HSE06 run on rutile SnO₂, interstitial Ni diffusion, 2+ charge state, unpaired electrons: 2 (remark: By the program's test, r2SCAN's top is a crossing of two electronic states, and not a smooth saddle; this method missed its lab check) finished: migration energy Em parallel to [0 0 1] = 0.80 eV
HSE06 run on bixbyite In₂O₃ [Ia-3, #206], substitutional Bi on the In site, 24d site (0.28, 0, 0.25) (remark: further charges may be stable) finished: (+2/+1) CTL above the VBM = 1.52 eV, (+2/+1) CTL below the CBM = 1.07 eV, (+1/0) CTL above the VBM = 1.69 eV, (+1/0) CTL below the CBM = 0.91 eV
r²SCAN with HSE06 band edges run on Mg₂V₂O₇ [P-1, #2], substitutional Eu on the Mg site, 2i, frac. coords. 0.07 0.29 0.58, growth conditions minimizing the defect's E_form finished: midgap formation energy = 0.11 eV
r²SCAN with HSE06 band edges run on K3B6O10Br [R3m], Br vacancy finished: ZPL energy for hole capture by the 0 charge state = 4.61 eV, relaxation energy for hole capture in charge state 0 = 0.64 eV, average phonon energy for hole capture in charge state 0 = 52 meV, Huang–Rhys factor (lower bound) for hole capture in the 0 charge state = 12.3, crossing-point barrier for nonradiative multiphonon hole capture by the center in charge state 0 = 6.13 eV, emission peak energy for radiative hole capture in charge state 0 = 3.97 eV